{"compound": "orthorhombic PtLa3Si6", "space_group": "Cmcm", "method": "r2SCAN meta-GGA", "density [g/cm3]": 6.19, "energy relative to competing phases [meV per atom]": -9, "cohesive energy (E_coh) [eV/atom]": 5.42, "N(E_F) [per eV per atom]": 0.30}
{"compound": "orthorhombic Ru2SrBaO6", "space_group": "Pmma", "method": "r2SCAN meta-GGA", "formation energy [eV/atom]": -2.02}